First-principles data

Formula  Symmetry  System  Method  Remark  ΔE_sub [eV]
Ga3As2Sb  I-4m2  In_Ga center (next to 4 As), 1-in-15 replacement  SevenNet-l3i5 (machine-learned potential)  -  0.15
TiO2  P3121  P substituting for O, 1 in 18  LDA  doubtful: it includes the strain energy of another functional's geometry  6.36
SnHfSe4  P-3m1  Te_Se center (next to 3 Hf), 1-in-16 replacement  PBE+D3(BJ)  -  0.80
ordered SnS1.5Se0.5  P3m1  Cl_Se center, 1-in-4 replacement  PET-OMat-S (machine-learned potential)  doubtful: it includes the strain energy of another functional's geometry  -0.95
GeSi2C2Sn  P3m1  B substituting for C (next to 3 Si and 1 Sn), 1 in 8  r2SCAN+D3(BJ)  doubtful: it includes the strain energy of another functional's geometry  -1.41
ordered Ga0.6Al0.4Sb  Cm  Pb_Ga center (site 2 of 3), 1-in-9 replacement  MACE-MPA-0 (machine-learned potential)  -  0.78
SnSi2O6  C2  In_Sn center, 1-in-4 replacement  MACE-MPA-0 (machine-learned potential)  -  1.58
AlBa3As3  Cmce  Cs_Ba center (7-fold site), 1-in-12 replacement  PBEsol  -  2.14
BiNbO4  P2/c  Ta substituting for Nb, 1 in 4  PBE  -  -0.57
ordered Si0.5Ge0.25Sn0.25  P-4m2  Al_Si center, 1-in-16 replacement  PBEsol  doubtful: it includes the strain energy of another functional's geometry  0.18
wurtzite GaN  P63mc  B substituting for Ga, 1 in 18  PET-OMAD-S (machine-learned potential)  -  0.17
Ga2MgO4  I41/amd  Cu_Mg center, 1-in-4 replacement  PBE  -  5.10